Task: estimate the rev-vdW-DF2 result for Si* on Al/Cu-terminated η2-CuAl(001) (b < c < a) (in-plane cell area 1.23 nm²) (remark: not checked against measurements; lies above a mixture of thinner and denser layers in rev-vdW-DF2).
Answer: ΔEf per adsorbate at 8.1 nm^-2 vs. SiH₄(g) and H₂(g), mean -0.05 eV

Q: What does RPBE//rev-vdW-DF2 give for an adlayer of RhCp on Rh(100) (1.82 nm² cell) (remark: not checked against measurements)?
A: The E_f per adsorbate at 5.5 nm⁻² (average, referenced to Rh(s), CH₄(g) and H₂(g)) is 7.49 eV.

Task: estimate the optB88-vdW//rev-vdW-DF2 result for an adlayer of TiCp on Si/Ti-terminated C54-TiSi2(131) (axes a < b < c) (in-plane cell area 1.84 nm²) (remark: not checked against measurements).
Answer: E_f per adsorbate at 0.5 nm⁻² (average, referenced to Ti(s), CH₄(g) and H₂(g)) 3.39 eV, E_f per adsorbate at 1.1 nm⁻² (average, referenced to Ti(s), CH₄(g) and H₂(g)) 3.36 eV, E_f per adsorbate at 1.6 nm⁻² (average, referenced to Ti(s), CH₄(g) and H₂(g)) 3.34 eV, E_f per adsorbate at 2.2 nm⁻² (average, referenced to Ti(s), CH₄(g) and H₂(g)) 3.33 eV, E_f per adsorbate at 2.7 nm⁻² (average, referenced to Ti(s), CH₄(g) and H₂(g)) 3.32 eV and E_f per adsorbate at 3.3 nm⁻² (average, referenced to Ti(s), CH₄(g) and H₂(g)) 3.50 eV

Q: What does optB88-vdW//rev-vdW-DF2 give for an adlayer of atomic F on Al-terminated D023-ZrAl3(110) (1.47 nm² cell) (remark: not checked against measurements; the surface itself rearranges; lies above a mixture of thinner and denser layers in rev-vdW-DF2)?
A: The mean formation energy per adsorbate at 8.2 per nm², against F₂(g) is -4.46 eV, the mean formation energy per adsorbate at 10.2 per nm², against F₂(g) is -4.50 eV and the mean formation energy per adsorbate at 12.2 per nm², against F₂(g) is -4.56 eV.

Q: What does rev-vdW-DF2 give for OH adlayer on Al-terminated NiAl(100) (in-plane cell area 1.0 nm²) (remark: not checked against measurements; the surface itself rearranges)?
A: The ΔEf per adsorbate at 13.1 nm^-2 vs. H₂O(g) and H₂(g), mean is -1.71 eV and the ΔEf per adsorbate at 17.1 nm^-2 vs. H₂O(g) and H₂(g), mean is -1.37 eV.

Q: What does RPBE//rev-vdW-DF2 give for an adlayer of Cp on Al/Cu-terminated θ-CuAl2(101) (in-plane cell area 1.88 nm²) (remark: not checked against measurements; the surface itself rearranges)?
A: The ΔEf per adsorbate at 3.7 nm^-2 vs. CH₄(g) and H₂(g), mean is 7.02 eV.